Calculated properties

Formula  Space group  Method  Electron effective mass [electron masses]
MgZr$_2$O$_5$  Cmcm  DFT (r2SCAN)  1.58